DFT results

compound & symmetry & method & average volume per atom [A^3/atom] \\
\hline
CdSnTe$_{2}$ & R$\bar{3}$m, No. 166 & MACE-MPA-0 (machine-learned potential) & 30.7 \\
TiHfN$_{2}$Cl$_{2}$ & P2$_{1}$/m, No. 11 & PBE+D3(BJ) & 17.9 \\